Simulation summary

## Np2Pt2Sn in #127
MACE-MPA-0 (machine-learned potential) results
energy of formation: -0.51 eV per atom

## AgCa in #221
GGA-PBEsol results
bulk modulus: 42 GPa